At the r²SCAN0 level, wurtzite MgO in P63mc shows a magnetic moment of 0.0 μ_B/atom.

At the r²SCAN+U level, Mo<sub>2</sub>O<sub>6</sub>W in P4<sub>2</sub>/mnm shows a magnetic moment of 0.0 μ_B/atom.

According to r²SCAN+rVV10, Ge<sub>2</sub>Ir in Fm-3m has a magnetic moment of 0.0 μ_B/atom.

At the r²SCAN+rVV10 level, Na<sub>3</sub>O<sub>7</sub>W<sub>2</sub> in P4<sub>2</sub>/mnm shows a magnetic moment of 0.0 μ_B/atom.

According to r²SCAN+U, Al2CrTi2O8 in Pc (remark: the magnetic order is undecided) has a magnetic moment of 0.2 μ_B/atom.

At the r²SCAN+rVV10 level, Ba2HfTe4 in Pbam shows a magnetic moment of 0.0 μ_B/atom.

According to HSE06 hybrid DFT, CuPt-ordered In2AsP in R3m has a magnetic moment of 0.0 μ_B/atom.

At the PBE0 level, HfO<sub>4</sub>Sn in Pmc2<sub>1</sub> shows a magnetic moment of 0.0 μ_B/atom.